Calculated properties

When iron substituting for silicon in Si2N2O (Cmc21, orthorhombic) (charge +1, spin 3/2, about C1 symmetry, nucleus: Si with 1 O at 1.61 Å and 3 N at 1.71 to 1.76 Å, 2.99 Å from the atom with the most spin) is calculated with r²SCAN on HSE06 geometries (remark: the ground state is unsure), the spin density integrated over the atom's Voronoi cell is 0.011 electrons.
When oxygen in an interstitial position in beta-Si3N4 (P63/m, hexagonal) (charge +1, spin 1/2, about C1 symmetry, nucleus: Si with 1 O at 1.66 Å and 3 N at 1.68 to 1.70 Å, 2.73 Å from the atom with the most spin) is calculated with r²SCAN on HSE06 geometries, the spin density integrated over the atom's Voronoi cell is 0.013 electrons.